Simulation summary

1. GaInS3 (P6_1, #169), neutral missing sulfur atom (site 1 of 3), 30-atom host supercell, chemical potentials taken from the elemental phases: HSE06 formation energy 2.4 eV